- titanium sulfide (TiS) (I41md), Zr_Ti, 1-in-18 replacement: SG4 computed gap between the highest occupied and lowest unoccupied levels 0.000 eV
- barium tin oxide (BaSnO3) (P4/mmm), In_Sn, doped with 25% indium and biaxially strained by -3% in the (001) plane: PBEsol0 computed gap between the highest occupied and lowest unoccupied levels 0.000 eV
- CdZn3STe3 (Pmm2), Bi_Te (next to 2 Cd and 2 Zn), 1-in-12 replacement: PBEsol (remark: doubtful: the moment doesn't fit the electron count, so bands are partly filled on this k-mesh) computed gap between the highest occupied and lowest unoccupied levels 0.000 eV
- CsKMgPb intermetallic (Ama2), Ba_K, 1-in-8 replacement: HSE06 computed gap between the highest occupied and lowest unoccupied levels 0.000 eV
- TiTcPtAl intermetallic (F-43m), neutral Ti_Pt, 32-atom supercell: WC computed gap between the highest occupied and lowest unoccupied levels 0.015 eV
- InAsS (P21/m), Cd_In, 1-in-8 replacement: vdW-DF-cx computed gap between the highest occupied and lowest unoccupied levels 0.000 eV
- scandium gallium aluminum nitride (ScGa4Al3N8) (Cm), Zn_Ga (site 4 of 4), 1-in-8 replacement: PBEsol computed gap between the highest occupied and lowest unoccupied levels 0.000 eV
- SrZrGe2O7 (C2), Sb_Ge, 1-in-6 replacement: LC-ωPBE computed gap between the highest occupied and lowest unoccupied levels 7.052 eV, total spin magnetic moment of the cell 1 μB, maximum local spin moment 0.181 μB
- tetragonal WO3 (P4/ncc), Ru substituting for W, 1 in 8: WC (remark: doubtful: the moment doesn't fit the electron count, so bands are partly filled on this k-mesh) computed gap between the highest occupied and lowest unoccupied levels 0.000 eV
- Al5PAsSb3 (R3m), Ge substituting for Al (next to 3 P and 1 Sb), 1 in 20: HISS computed gap between the highest occupied and lowest unoccupied levels 0.000 eV
- ordered Sn0.3125Ge0.3125Si0.375 (P1), neutral Sn_Ge (site 1 of 5), 32-atom supercell: rev-vdW-DF2 computed gap between the highest occupied and lowest unoccupied levels 0.000 eV
- lead tin selenide (Pb7SnSe8) (P-1), neutral Sn_Se (site 4 of 4), 32-atom supercell: r2SCAN+SOC computed gap between the highest occupied and lowest unoccupied levels 0.000 eV